1. Na₂YTe₂Cl in P3̄m1, trigonal: r2SCAN density 4.07 g/cm³, energy above competing phases 24 meV/atom, cohesive energy 3.75 eV/atom
2. Ca₅Sn₃ in I4/mcm, tetragonal, no spin: r2SCAN density 3.76 g/cm³, cohesive energy 3.25 eV/atom, states at Fermi level 0.986 per eV per atom
3. AgSH in P2₁2₁2₁, orthorhombic: r2SCAN density 4.24 g/cm³, energy above competing phases 7 meV/atom, cohesive energy 2.85 eV/atom
4. FeCrReO₆ in P4̄2₁m, tetragonal: r2SCAN+rVV10 density 7.02 g/cm³, energy above competing phases 17 meV/atom, cohesive energy 5.70 eV/atom
5. BaCaH2(NH2)2 in Pm: r2SCAN density 3.17 g/cm³, energy above competing phases 72 meV/atom, cohesive energy 3.37 eV/atom
6. FeGe2 in I4/mcm: r2SCAN density 7.77 g/cm³, energy above competing phases 130 meV/atom, cohesive energy 4.05 eV/atom, states at Fermi level 0.15 per eV per atom [lab value: density 7.7 g/cm³ (tetragonal)]
7. CsAlTe₂ in C2/c, monoclinic: r2SCAN+rVV10 density 4.31 g/cm³, energy above competing phases -94 meV/atom, cohesive energy 3.38 eV/atom
8. Ni₃SiAs₅ in Pmn2₁, orthorhombic: r2SCAN density 6.73 g/cm³, energy above competing phases 49 meV/atom, cohesive energy 3.91 eV/atom, states at Fermi level 0.25 per eV per atom
9. Ag₃BO₃ in R3̄c, rhombohedral: r2SCAN+rVV10 density 6.86 g/cm³, energy above competing phases 6 meV/atom, cohesive energy 4.52 eV/atom
10. UIr₂Be₂ in I4/mmm, tetragonal: r2SCAN density 14.52 g/cm³, cohesive energy 6.08 eV/atom, states at Fermi level 0.699 per eV per atom
11. K₂CrOsO₆ in Fm3̄m, cubic: r2SCAN density 6.04 g/cm³, energy above competing phases 100 meV/atom, cohesive energy 4.76 eV/atom, states at Fermi level 0.21 per eV per atom
12. half-Heusler TiPtSn: r2SCAN+rVV10 density 10.22 g/cm³, cohesive energy 5.73 eV/atom
13. Ca₄Gd₃At₁₇ in C2/m, monoclinic: r2SCAN density 6.11 g/cm³, energy above competing phases 5 meV/atom
14. PbMnI₄ in R3̄m, rhombohedral: r2SCAN+rVV10 density 5.67 g/cm³, energy above competing phases 26 meV/atom, cohesive energy 2.81 eV/atom
15. Ir₂MnAl in P4/mmm, tetragonal: r2SCAN density 14.10 g/cm³, energy above competing phases 26 meV/atom, cohesive energy 6.01 eV/atom, states at Fermi level 0.41 per eV per atom
16. Ti₃Re₃Si₂B in P6̄2m, hexagonal: PBE density 10.48 g/cm³, energy above competing phases -7 meV/atom, cohesive energy 6.81 eV/atom, states at Fermi level 0.53 per eV per atom
17. full-Heusler Ru₂TiSi: PBE density 8.56 g/cm³, energy above competing phases -179 meV/atom, cohesive energy 6.71 eV/atom, states at Fermi level 0.02 per eV per atom
18. IrPS in P2₁3, cubic: r2SCAN+rVV10 density 9.38 g/cm³, energy above competing phases 13 meV/atom, cohesive energy 5.62 eV/atom [lab value: IrPS (pyrite type): density 9.4 g/cm³ (298 K, X-ray density)]
19. Ba₂SmNbO₆ in Fm3̄m, cubic: r2SCANh density 6.53 g/cm³, energy above competing phases 9 meV/atom [lab value: density 6.666 g/cm³]
20. Cs₂Zn₃N₂S in Cm, monoclinic: r2SCAN density 4.49 g/cm³, cohesive energy 2.65 eV/atom
21. CaPrGa₂ in Amm2, orthorhombic: r2SCAN density 5.01 g/cm³, energy above competing phases 21 meV/atom, states at Fermi level 0.67 per eV per atom
22. BiScSe₃ in P2/m, monoclinic: r2SCAN+rVV10 density 6.12 g/cm³, energy above competing phases 61 meV/atom, cohesive energy 4.12 eV/atom
23. Ba₂ThGeO₆ in Fm3̄m, cubic: r2SCAN density 7.53 g/cm³, energy above competing phases 126 meV/atom, cohesive energy 6.13 eV/atom
24. ThOsI in P-3m1: r2SCAN+rVV10 density 9.78 g/cm³, energy above competing phases 50 meV/atom, cohesive energy 6.27 eV/atom, states at Fermi level 0.54 per eV per atom
25. La(OH)₃·H₂O in P2₁, monoclinic: r2SCAN+D4 density 3.86 g/cm³, energy above competing phases 11 meV/atom
26. LaPd₂B₂C in I4/mmm, tetragonal: r2SCAN density 7.93 g/cm³, energy above competing phases 29 meV/atom, cohesive energy 5.93 eV/atom, states at Fermi level 0.32 per eV per atom
27. CaHgO₂ in R3̄m, rhombohedral: r2SCAN density 6.57 g/cm³, energy above competing phases -111 meV/atom
28. K₄Nb₄V₂O₁₇ in Cm, monoclinic: r2SCAN density 3.78 g/cm³, energy above competing phases 52 meV/atom, cohesive energy 5.89 eV/atom
29. Pd₂AgSn in Fm3̄m, cubic: r2SCAN density 10.92 g/cm³, energy above competing phases 18 meV/atom, cohesive energy 3.96 eV/atom, states at Fermi level 0.36 per eV per atom
30. CrSiP₂N₆ in C2/c, monoclinic: r2SCAN density 3.96 g/cm³, energy above competing phases 90 meV/atom, cohesive energy 4.97 eV/atom
31. LiCoGe2O6 in P1: r2SCAN+U density 4.69 g/cm³, energy above competing phases 102 meV/atom
32. ThI₃F in C2/m, monoclinic: r2SCAN+rVV10 density 6.43 g/cm³, energy above competing phases -12 meV/atom, cohesive energy 4.49 eV/atom